r2SCAN shifted to the HSE06 gap with spin–orbit coupling predicts that Sr₈Bi₄OF₂ (space group I4/mmm) has an ordinary refractive index at 589 nm of 3.31 and an index of refraction for c-polarized light (589 nm) of 3.36.
r2SCAN+rVV10 shifted to the HSE06 gap predicts that CrGeS₃ (space group P2₁/m) has an index of refraction for c-polarized light (589 nm) of 4.06, a refractive index n along [010] at λ = 589 nm of 5.09 and a refractive index na at 589 nm of 5.56.
r2SCAN+rVV10 shifted to the HSE06 gap predicts that C₅H₇Br₂ClN₂O (space group P2₁/c) has a principal index of refraction at λ = 589 nm with vibration direction 35° from c of 1.58, a refractive index n along [010] at λ = 589 nm of 1.95 and a n(589 nm) at 30° from the a axis of 2.01.
r2SCAN shifted to the HSE06 gap gives CsNaTc₂O₈ (space group R3̄m) an ordinary refractive index at 589 nm of 1.96 and an index of refraction for c-polarized light (589 nm) of 1.95.
r2SCAN+rVV10 shifted to the HSE06 gap gives C₁₂H₈Cl₅NO (space group P1̄) a n(589 nm) at 17° from the a axis of 1.67, a refractive index n at 32° from [010] (λ = 589 nm) of 1.93 and a principal index of refraction at λ = 589 nm with vibration direction 48° from c of 2.01.
r2SCAN+U shifted to the HSE06 gap gives CeV₃(BO₃)₄ (space group R32) an ordinary refractive index at 589 nm of 1.92 and an index of refraction for c-polarized light (589 nm) of 1.85.
r2SCAN+rVV10 shifted to the HSE06 gap predicts that C₈H₉NO₆ (space group Pc) has a n(589 nm) at 34° from the a axis of 1.49, a refractive index n along [010] at λ = 589 nm of 1.75 and a principal index of refraction at λ = 589 nm with vibration direction 46° from c of 1.86.
r2SCAN+rVV10 shifted to the HSE06 gap gives Na2USnSe4 (space group P2/m) a n(589 nm) nearly ⊥ bc of 2.65, a principal index of refraction at λ = 589 nm with vibration direction 4° from c of 3.21 and a refractive index n along [010] at λ = 589 nm of 3.51.
r2SCAN+rVV10 shifted to the HSE06 gap gives Ba₂LaZnSe₅ (space group Cmc2₁) a refractive index na at 589 nm of 2.41, a refractive index n along [010] at λ = 589 nm of 3.47 and an index of refraction for c-polarized light (589 nm) of 2.40.
r2SCAN shifted to the HSE06 gap predicts that InSiO₃ (space group P3̄1m) has an ordinary refractive index at 589 nm of 1.84 and an index of refraction for c-polarized light (589 nm) of 1.99.
r2SCAN+U shifted to the HSE06 gap gives FeTi(PO₄)₂ (space group P1) a principal index of refraction at λ = 589 nm with vibration direction 51° from c of 1.90, a refractive index n at 40° from [010] (λ = 589 nm) of 1.91 and a n(589 nm) at 29° from the a axis of 1.92.
r2SCAN shifted to the HSE06 gap gives GdGa3(BO3)4 (space group R32) an ordinary refractive index at 589 nm of 1.76 and an index of refraction for c-polarized light (589 nm) of 1.70.
r2SCAN+rVV10 shifted to the HSE06 gap gives KMnVTe3 (space group P21/m) a refractive index n along [010] at λ = 589 nm of 2.87, a n(589 nm) at 54° from the a axis of 2.97 and a principal index of refraction at λ = 589 nm with vibration direction 24° from c of 3.18.
r2SCAN+rVV10 shifted to the HSE06 gap gives KLiZrSe3 (space group P21/m) a n(589 nm) at 25° from the a axis of 2.63, a principal index of refraction at λ = 589 nm with vibration direction 43° from c of 2.92 and a refractive index n along [010] at λ = 589 nm of 3.63.
r2SCAN shifted to the HSE06 gap with spin–orbit coupling gives Sb₂TeSe₂ (space group Pnma) a refractive index na at 589 nm of 4.53, a refractive index n along [010] at λ = 589 nm of 2.88 and an index of refraction for c-polarized light (589 nm) of 4.61.
r2SCAN+U shifted to the HSE06 gap gives CaU(PO4)2 (space group Pnma) a refractive index na at 589 nm of 1.75, a refractive index n along [010] at λ = 589 nm of 1.77 and an index of refraction for c-polarized light (589 nm) of 1.83.
r2SCAN shifted to the HSE06 gap with spin–orbit coupling predicts that Na4UO5 (space group I4/m) has an ordinary refractive index at 589 nm of 1.87 and an index of refraction for c-polarized light (589 nm) of 1.80.
r2SCAN+rVV10 shifted to the HSE06 gap predicts that cupric sulfate (CuSO₄) (space group P2₁/m) has a principal index of refraction at λ = 589 nm with vibration direction 21° from c of 1.60, a refractive index n along [010] at λ = 589 nm of 1.84 and a n(589 nm) at 18° from the a axis of 1.85. In experiments on CuSO4 (orthorhombic), the refractive index is 1.739 (single value listed).
r2SCAN shifted to the HSE06 gap gives TbPS (space group Pnma) a refractive index na at 589 nm of 3.71, a refractive index n along [010] at λ = 589 nm of 3.86 and an index of refraction for c-polarized light (589 nm) of 3.19.
r2SCAN+rVV10 shifted to the HSE06 gap gives C₁₈H₈B₂N₄O₄ (space group P1̄) a principal index of refraction at λ = 589 nm with vibration direction 14° from c of 0.92, a n(589 nm) at 35° from the a axis of 1.95 and a refractive index n at 50° from [010] (λ = 589 nm) of 2.05.
r2SCAN+rVV10 shifted to the HSE06 gap predicts that C14H38N4NiO10 (space group P-1) has a refractive index at 589 nm normal to the bc plane of 1.53, a refractive index n for 589 nm light polarised nearly perpendicular to (010) of 1.61 and a principal index of refraction at λ = 589 nm with vibration direction 4° from c of 1.66.
r2SCAN+rVV10 shifted to the HSE06 gap predicts that RbCrP₂Se₆S (space group C2) has a n(589 nm, E ⊥ ab) of 2.60, a refractive index n along [010] at λ = 589 nm of 2.80 and a refractive index na at 589 nm of 2.88.
r2SCAN+rVV10 shifted to the HSE06 gap predicts that Tl₂InAlSe₄ (space group C2) has a refractive index n along [010] at λ = 589 nm of 2.75, a n(589 nm) at 9° from the a axis of 3.07 and an index of refraction at 589 nm almost perpendicular to the ab-plane of 3.24.
r2SCAN+rVV10 shifted to the HSE06 gap predicts that C24H20O10S2 (space group P-1) has a refractive index n at 47° from [010] (λ = 589 nm) of 1.64, a n(589 nm) at 39° from the a axis of 2.06 and a n(589 nm) at 51° from the a axis of 2.19.
r2SCAN shifted to the HSE06 gap gives Ta₂Co₂AlSb (space group I4̄2d) an ordinary refractive index at 589 nm of 5.76 and an index of refraction for c-polarized light (589 nm) of 5.94.
r2SCAN+rVV10 shifted to the HSE06 gap predicts that BNH₂Br₂ (space group Cmc2₁) has a refractive index na at 589 nm of 1.86, a refractive index n along [010] at λ = 589 nm of 1.72 and an index of refraction for c-polarized light (589 nm) of 1.74.
r2SCAN shifted to the HSE06 gap gives Ba₃Sc₂F₁₂ (space group P4/mbm) an ordinary refractive index at 589 nm of 1.55 and an index of refraction for c-polarized light (589 nm) of 1.56.
r2SCAN+rVV10 shifted to the HSE06 gap predicts that Rb₃TaPo₂S₂ (space group Fmm2) has a refractive index na at 589 nm of 2.25, a refractive index n along [010] at λ = 589 nm of 2.76 and an index of refraction for c-polarized light (589 nm) of 2.39.
r2SCAN shifted to the HSE06 gap predicts that monoclinic aluminum orthoniobate has a refractive index n along [010] at λ = 589 nm of 1.94, a n(589 nm) nearly ⊥ bc of 2.03 and a principal index of refraction at λ = 589 nm with vibration direction 6° from c of 2.05.
r2SCAN shifted to the HSE06 gap predicts that Na3PtGa3O8 (space group R-3m) has an ordinary refractive index at 589 nm of 1.99 and an index of refraction for c-polarized light (589 nm) of 1.83.
r2SCAN shifted to the HSE06 gap with spin–orbit coupling predicts that polonium(II) sulfide (PoS) (space group P1) has a n(589 nm) at 10° from the a axis of 3.74, a refractive index n at 43° from [010] (λ = 589 nm) of 3.99 and a principal index of refraction at λ = 589 nm with vibration direction 24° from c of 5.01.
r2SCAN shifted to the HSE06 gap gives Pb₄MgTiNb₂O₁₂ (space group Pmm2) a refractive index na at 589 nm of 2.50, a refractive index n along [010] at λ = 589 nm of 2.48 and an index of refraction for c-polarized light (589 nm) of 2.43.